the reaction SiHBr3* → SiBr3* + H* on Mo(321) was studied in harmonic transition-state theory on RPBE//rev-vdW-DF2 (remark: it probably has a faster way to split; only an estimate, as no saddle converged; a reactant or product has no intact minimum), where its base-10 logarithm of the per-site reverse rate constant in s⁻¹ at 300 °C and unit coverages equals -0.1.
Within HISS, a pair made of a tellurium substitutional and a gold substitutional (Te_{Si}–Au_{Si}) in c-Si (N↑ − N↓ equivalent to 2 μB at q = +1 and 1 μB at q = 0) (remark: the spin is unsure) is found to have a mass-weighted displacement ΔQ between charge states +1 and 0 of 2.53 amu^½ Å and a max. atomic displacement, +1/0 of 0.13 Å.
a neutral Ne atom interacting with a neutral K atom in vacuum (lowest state found, referenced to the free atoms) was studied in scalar-relativistic MP2 (remark: not checked against measurements), where its E_int at R = 0.125 Å equals 9674.3 eV, its E_int at R = 0.15 Å equals 7108.7 eV, its E_int at R = 0.2 Å equals 4149.5 eV, its E_int at R = 0.25 Å equals 2603.8 eV, its E_int at R = 0.3 Å equals 1741.3 eV and its E_int at R = 0.35 Å equals 1232.4 eV.
Within harmonic transition-state theory on RPBE//rev-vdW-DF2, Si3H8(ads) → SiH3SiH2SiH2(ads) + H(ads) on TiSi2(111) (C54 phase, Si termination, Si precoverage 8.8 nm⁻²) (supercell area of 1.36 nm²) is found to have a base-10 logarithm of the per-site reverse rate constant in s⁻¹ at 300 °C and unit coverages of -0.1 and a reactive sticking coefficient at 300 °C (log10) of -15.6.
The band of the antisymmetric Si-Cl stretch of Cl bonded to Si (mixed with the skeletal bend at Si bonded to three Cl and O; 2 modes per cell) at the reacting site after the step O-H* + SiCl4 → O-SiCl3* + HCl on hydroxyl-terminated α-Al2O3(0001) (15.3 μ-OH/nm²) (1.4 nm² surface cell) was studied in rev-vdW-DF2 (remark: not checked against measurements; the product may have lower forms; less sure, as it couples to atoms that were held), where its I_IR per cell (E ⊥ surface) equals 3.0 km/mol.
gaseous GeOBr2 (name: dibromooxogermanium) was studied in B2GP-PLYP-D3(BJ)//ωB97X-D3(BJ) (remark: not checked against measurements), where its adiabatic ionization potential equals 10.13 eV, its vertical electron affinity EA_v equals 1.25 eV, its electron affinity (adiabatic) equals 2.55 eV and its anion vertical electron detachment energy (VEDE) equals 3.56 eV.
Al5Mo in R-3c (Mo-rich by 0.2 at.%) was studied in r2SCAN + transition-state theory with r2SCAN vibrations (remark: this method missed its lab check on diffusion in compounds; a lower path may exist), where its E_a of Mo net-transport diffusivity (not tracer) at 300 °C, ⊥ c equals 2.19 eV, its log10 of the mass-transport (not tracer) diffusion coefficient of Mo in cm²/s at 100 °C in the basal plane equals -33.4, its log10 of the mass-transport (not tracer) diffusion coefficient of Mo in cm²/s at 300 °C in the basal plane equals -23.0, its log10 of the mass-transport (not tracer) diffusion coefficient of Mo in cm²/s at 400 °C in the basal plane equals -20.2, its in-plane (basal) D_0 for net mass transport of Mo, non-tracer equals 0.0002 cm²/s and its basal-plane activation volume ΔV* of the net-transport diffusion coefficient of Mo (not the tracer coefficient) equals 0.78 atomic volumes.
the F-for-O substitution in amorphous In-Zn oxide with 1 In to every 3 Zn was studied in HSE06 (relaxed in HSE06) (remark: a learned potential made the glass; not checked against measurements; some sites trap no further electrons; some of its traps are shallow in r2SCAN, and may ionise in a larger cell), where its standard deviation over sites of the Fermi level at which charge states +1 and -1 have equal formation energy equals 0.49 eV.
Methoxo(methyl)bis(methylcyclopentadienyl)hafnium adsorbed on a full inhibitor layer of butanethiol (bound by BuSH → C4H9* + S* + ½ H2; 2.7 per nm²), less one molecule per cell, on bare W(110) surface (surface cell area 1.48 nm²) was studied in r2SCAN+rVV10 (remark: not checked against measurements), where its molecular adsorption energy (negative if bound) equals -1.11 eV.
Within rev-vdW-DF2 on r2SCAN+rVV10 geometries, the reaction Si-O + H2O → Si-OH + H-O of one molecule with one Si-O bond in SiOCN glass (H atomic fraction 11%, model stoichiometry Si40O40N18C10H14) (scission of one 1.68 Å bond chosen for its low-lying transition state, with 2 O and 2 C around the attacked silicon and 2 Si subtending 133° at the leaving oxygen) (remark: barely checked against measurements; the glass is a bond-switching model; probably about 0.2 eV too low, to judge by coupled cluster on molecules; the attacked bond doesn't fully break) is found to have a relative TS energy ΔE_TS (w.r.t. the gas-phase reactant and guest-free glass) of 0.47 eV and an E_act with respect to the molecule's most favorable state next to the bond of 0.65 eV.
Scandium at the gallium position (Sc_{Ga}) in monoclinic Ga2O3 (Ga(oct) site, charge state 0, [defect] = 1 × 10²⁰ cm⁻³) was studied in r2SCAN + T-matrix and Boltzmann transport (remark: this method missed its lab check; the longest shear waves are probably too slow), where its mean inverse phonon lifetime at 1 THz from the defect mass difference alone equals 0.0099 ns⁻¹.
Within B2GP-PLYP-D3(BJ)//ωB97X-D3(BJ), the gas-phase dissociation AlCl2(hfac) → AlCl(hfac) + Cl (hfac: hexafluoroacetylacetonato) (remark: not checked against measurements) is found to have a BDE(0 K) of 4.54 eV.
Within HSE06 on r2SCAN geometries, a Zn atom (neighbours O at 1.87, 1.95, 1.96 and 2.01 Å; nearest metal Zn at 2.88 Å; 2.41 Å from the defect) at an O vacancy (charge +1; the missing O was bonded to 4 Zn; nearest metals Zn at 1.8 Å, Zn at 1.9 Å, Zn at 2.4 Å, Zn at 3.0 Å and Zn at 3.1 Å) in a-GaZnO (Ga:Zn = 1:5) (remark: a learned potential made the glass; this form is never the stable one in HSE06) is found to have an atomic s spin population ρ_s in the PAW sphere of -0.001 electrons, a p-projected spin density integrated over the atomic PAW sphere of -0.001 electrons and a d contribution to the atomic spin moment inside the PAW sphere of 0.004 electrons.
Within LAK on r2SCAN geometries, an O atom (bonded to 2 In and 1 Zn; 2.95 Å from the defect) at interstitial H (charge +1; as a hydroxyl; nearest metals Ga at 2.4 Å, Zn at 2.6 Å, Ga at 3.2 Å, In at 3.2 Å and Ga at 3.4 Å) in InGaZnO4 in a low-density amorphous state at 4.75 g/cm³ (remark: such values missed their lab check; a learned potential made the glass; includes a lasting rearrangement of the glass) is found to have a C_Q (e²qQ/h) of ¹⁷O of 3.99 MHz.
the gas-phase dissociation SiHEt2 → SiHEt + C2H5 was studied in CCSD(T)//ωB97X-D3(BJ) (remark: not checked against measurements), where its BDE(0 K) equals 2.57 eV.
Within PW6B95-D3(BJ)//ωB97X-D3(BJ), the post-reactive complex in the gas-phase reaction of Ir(CH2CHCH2)(CO)3 with N2H4 to give Ir(NH2NH)(CO)3 and CH3CHCH2 (singlet state) (remark: not checked against measurements) is found to have an enthalpy relative to the separated reactants at 298 K of 5.1 kJ/mol.